Task: estimate the r2SCAN result for an O atom (bonded to 3 In and 1 Ga; 2.95 Å from the defect) at interstitial H (charge +1; as a hydroxyl; nearest metals Ga at 2.5 Å, Zn at 2.5 Å, Zn at 2.7 Å, Ga at 2.8 Å and Ga at 3.0 Å) in a-InGaZnO₄ (remark: such values missed their lab check; a learned potential made the glass; includes a lasting rearrangement of the glass).
Answer: C_Q (e²qQ/h) of ¹⁷O -2.25 MHz and quadrupole asymmetry parameter η 0.49